Calculated properties

* β-carborundum, I_C center, charge state +3: PBEsol (remark: from a small supercell, whose images affect the defect strongly) on-site force constant of I (in any direction) 19.0 eV/Å²